Within DLPNO-CCSD(T)/CBS//B3LYP-D4 plus ωB97M-V/SMD solvation, H$_3$PO$_4$-facilitated water attack on cluster-modeled SiO$_2$ (Si(OH)$_2$F-OSiH$_3$) with Si-O bond rupture in an aqueous medium (1 M etchant, 3 more waters treated explicitly, associative channel) (remark: this method missed its lab check; the change with temperature is unreliable) is found to have a log10(k$_{Eyring}$/s⁻¹) per bond at 80 °C with 1 mol/L etchant of 0.7 and a log10(k$_{Eyring}$/s⁻¹) per bond at 160 °C with 1 mol/L etchant of 0.8.

Ge–Si bond oxidation in GeH$_3$-SiH$_3$ (SiGe cluster model) by aqueous H$_2$O$_2$ (with 3 extra water molecules treated explicitly, 1 mol L⁻¹ etchant, oxidation via a multistep mechanism) was studied in LC-ωPBE-D3(BJ)/SMD//B3LYP-D4 (remark: this method missed its lab check; the change with temperature is unreliable; ωB97M-V's barriers for Ge and SiGe are far above those from measured etch rates), where its log10(k$_{Eyring}$/s⁻¹) per bond at 80 °C with 1 mol/L etchant equals -11.9.